## tau-MnAl (space group P4/mmm)
r²SCAN results
F_vib including zero-point energy at 50 K: 45 meV atom⁻¹
F_vib including zero-point energy at 100 K: 43 meV atom⁻¹
F_vib including zero-point energy at 200 K: 33 meV atom⁻¹
F_vib including zero-point energy at 298 K: 12 meV atom⁻¹
F_vib including zero-point energy at 600 K: -91 meV atom⁻¹
F_vib including zero-point energy at 1000 K: -286 meV atom⁻¹

## Sr2Mn(BO3)2 (space group C2/m)
r²SCAN+U results
F_vib including zero-point energy at 50 K: 84 meV atom⁻¹
F_vib including zero-point energy at 100 K: 83 meV atom⁻¹
F_vib including zero-point energy at 200 K: 73 meV atom⁻¹
F_vib including zero-point energy at 298 K: 57 meV atom⁻¹
F_vib including zero-point energy at 600 K: -27 meV atom⁻¹
F_vib including zero-point energy at 1000 K: -190 meV atom⁻¹

## CsAg(NO3)2 (space group C2/m)
r²SCAN results
F_vib including zero-point energy at 50 K: 87 meV atom⁻¹
F_vib including zero-point energy at 100 K: 82 meV atom⁻¹
F_vib including zero-point energy at 200 K: 64 meV atom⁻¹
F_vib including zero-point energy at 298 K: 38 meV atom⁻¹
F_vib including zero-point energy at 600 K: -73 meV atom⁻¹
F_vib including zero-point energy at 1000 K: -270 meV atom⁻¹

## Ag2SnTeSe2 (space group Cmc2_1)
r²SCAN+rVV10 results
F_vib including zero-point energy at 50 K: 18 meV atom⁻¹
F_vib including zero-point energy at 100 K: 9 meV atom⁻¹
F_vib including zero-point energy at 200 K: -24 meV atom⁻¹
F_vib including zero-point energy at 298 K: -68 meV atom⁻¹
F_vib including zero-point energy at 600 K: -247 meV atom⁻¹
F_vib including zero-point energy at 1000 K: -544 meV atom⁻¹

## Ca4Bi2Te (space group I-42d)
r²SCAN+rVV10 results
F_vib including zero-point energy at 50 K: 21 meV atom⁻¹
F_vib including zero-point energy at 100 K: 15 meV atom⁻¹
F_vib including zero-point energy at 200 K: -11 meV atom⁻¹
F_vib including zero-point energy at 298 K: -49 meV atom⁻¹
F_vib including zero-point energy at 600 K: -210 meV atom⁻¹
F_vib including zero-point energy at 1000 K: -482 meV atom⁻¹

## CsV3O6(SeO3)2 (space group P6_3)
r²SCAN results
F_vib including zero-point energy at 50 K: 73 meV atom⁻¹
F_vib including zero-point energy at 100 K: 71 meV atom⁻¹
F_vib including zero-point energy at 200 K: 61 meV atom⁻¹
F_vib including zero-point energy at 298 K: 43 meV atom⁻¹
F_vib including zero-point energy at 600 K: -44 meV atom⁻¹
F_vib including zero-point energy at 1000 K: -214 meV atom⁻¹

## KCuF3 (space group P4/mbm)
r²SCAN results
F_vib including zero-point energy at 50 K: 41 meV atom⁻¹
F_vib including zero-point energy at 100 K: 38 meV atom⁻¹
F_vib including zero-point energy at 200 K: 23 meV atom⁻¹
F_vib including zero-point energy at 298 K: -3 meV atom⁻¹
F_vib including zero-point energy at 600 K: -121 meV atom⁻¹
F_vib including zero-point energy at 1000 K: -336 meV atom⁻¹

## tetragonal scheelite BiVO4 (space group I41/a)
r²SCAN results
F_vib including zero-point energy at 50 K: 64 meV atom⁻¹
F_vib including zero-point energy at 100 K: 61 meV atom⁻¹
F_vib including zero-point energy at 200 K: 48 meV atom⁻¹
F_vib including zero-point energy at 298 K: 28 meV atom⁻¹
F_vib including zero-point energy at 600 K: -71 meV atom⁻¹
F_vib including zero-point energy at 1000 K: -258 meV atom⁻¹